Calculated properties

## MgPb3S4 in R-3m, neutral Pb vacancy (site 2 of 2), 32-atom cell, from the pure elements
LAK results
remark: doubtful: it includes the strain energy of another functional's geometry
formation energy: 2.51 eV

## Ti5Al in Cmmm, no. 65
PBEsol results
density of states within about 0.4 eV of the Fermi level: 1.259 states/eV per atom
shear modulus (Hill average): 49.99 GPa
Young's modulus (Hill average): 131.5 GPa
Poisson's ratio (Hill average): 0.315
longitudinal speed of sound in a polycrystal: 6.408 km/s
transverse speed of sound in a polycrystal: 3.329 km/s

## ZrSnTe4 in Cmc21, no. 36, 2D slab, 1 layer
r2SCAN+D3(BJ) results
formation energy: -0.55 eV/atom

## BiSb2GaSe6 in Cm, no. 8, 2D slab, 1 layer
rVV10 results
formation energy: -0.24 eV/atom